{"compound": "ordered Hf1.5Ti0.5CS", "space_group": "No. 156", "method": "r²SCAN", "length of lattice vector a [Å]": 3.344, "c lattice constant [Å]": 11.81}
{"compound": "CNb6P2", "space_group": "No. 12", "method": "HISS", "DOS near EF (about ±0.4 eV) [states/eV per atom]": 0.336}
{"compound": "Co3GeY2(10-10) slab", "space_group": "No. 194", "system": "film 13.4 angstroms in thickness", "method": "PET-OMat-S (machine-learned potential)", "surface energy σ [J m⁻²]": 1.2}
{"compound": "V2WFe", "space_group": "Fm-3m", "system": "neutral Fe vacancy, 32-atom cell", "method": "r²SCAN", "mean outward NN displacement Δr around the defect [Å]": -0.018, "largest displacement of a host atom [Å]": 0.018}